DFT results

r²SCAN run on Bi₃GaZr₂ in P4̄m2 finished: states at the Fermi level = 0.40 per eV per atom
r²SCAN run on CuLa₂Pt₃Sn₄ in P4̄m2 finished: mean interband ε2 from 800 to 2500 nm = 24
r²SCAN+rVV10 run on C₃₀H₄₄N₂O₄ in P1̄ finished: mean Bader charge (C) = 0.16 e, mean Bader charge (H) = 0.04 e, mean Bader charge (O) = -1.19 e, mean Bader charge (N) = -0.86 e
r²SCAN run on CuPdSe in C2/m finished: unscreened plasma energy of free electrons = 3.88 eV, least unscreened plasma energy over polarisations = 3.14 eV, lowest plasmon = 17.15 eV, sunlight absorbed by an opaque piece = 49 %, daylight through a 10 nm film = 36 %, width of hyperbolic range = 0.00 eV
r²SCAN run on Cu₂Mg₅Sr in Immm finished: nearest neighbours (Mg–Cu) = 2.61 Å, nearest neighbours (Sr–Cu) = 3.35 Å
r²SCAN run on As₂Ca₂Rh₅Zn in P4/mbm finished: field gradient Vzz (Ca) = -1.80 ×10²¹ V/m², field gradient's asymmetry (Ca) = 0.60, quadrupole coupling size (Ca) = 1.78 MHz, highest NQR line (Ca) = 0.367 MHz, field gradient Vzz (As) = 1.56 ×10²¹ V/m², field gradient's asymmetry (As) = 0.36
r²SCAN run on Mg₂Zn in Pnma finished: volume = 19.1 Å³ per atom
r²SCAN run on As₃Ca₂Ni₄P in P4̄m2 finished: mean Bader charge (Ca) = 1.41 e, mean Bader charge (Ni) = -0.09 e, mean Bader charge (As) = -0.62 e, mean Bader charge (P) = -0.59 e
r²SCAN+rVV10 run on Sb₂Zn in P2₁/c finished: mean electron mass = 0.20 electron masses
r²SCAN run on Au₃PdSn₄ in P2/c finished: states at the Fermi level = 0.39 per eV per atom
r²SCAN+rVV10 run on ordered TlI₀.₂₅Cl₀.₇₅ in Cmmm finished: electron mass (along b) = 0.35 m_e, electron mass (along a) = 0.38 m_e, electron mass (along c) = 0.38 m_e
r²SCAN+rVV10 shifted to the HSE06 gap run on C₁₆H₂Br₂F₁₀N₄ in P1̄ finished: refractive index at long wavelengths = 1.88, electronic permittivity = 3.54, refractive index at 589 nm = 2.02, birefringence at long wavelengths = 0.633, birefringence at 589 nm = 0.857, Abbe number = 5.1
r²SCAN run on Co₅Mn₆Pt in Immm finished: site moments (Pt) = 0.31 μB
r²SCAN run on ZrTaV2Ge2 in P4mm finished: energy of formation = -0.59 eV per atom
r²SCAN + spin-orbit coupling run on Fe2Pd8Au in C2/m finished: magnetic anisotropy constant = 0.36 MJ/m³, magnetic anisotropy energy = 0.18 meV per magnetic atom, magnetic anisotropy field = 1.4 T, magnetic hardness parameter = 1.03, bound on the energy product = 84 kJ/m³, spin magnetisation = 0.65 T
r²SCAN run on AgF₆RhTl₂ in Fm3̄m finished: electrons per atom (filled shells, Rh 4d) = 7.1, band centre from the valence band top (filled shells, Rh 4d) = -1.71 eV, electrons per atom (filled shells, F 2p) = 5.6, band centre from the valence band top (filled shells, F 2p) = -4.40 eV